When gaseous SiMe2Et⁻ (singlet, anion of: ethyldimethylsilicon) is calculated with ωB97X-D3(BJ), the energy of zero-point vibrations is 3.731 eV.
When gaseous YCl3(NH3)⁺ (doublet, cation of: amminetrichloroyttrium) is calculated with ωB97X-D3(BJ), the energy of zero-point vibrations is 1.127 eV, the harmonic wavenumber of the lowest-frequency vibration is 18 cm-1 and the highest normal-mode frequency (harmonic) is 3539 cm-1.
When gaseous ZrCl4(py) (name: tetrachloro(pyridine)zirconium) is calculated with ωB97X-D3(BJ), the energy of zero-point vibrations is 2.643 eV.
When gaseous RhMeCl⁻ (triplet, anion of: chloro(methyl)rhodium) is calculated with ωB97X-D3(BJ), the energy of zero-point vibrations is 0.934 eV, the harmonic wavenumber of the lowest-frequency vibration is 80 cm-1 and the highest normal-mode frequency (harmonic) is 3073 cm-1.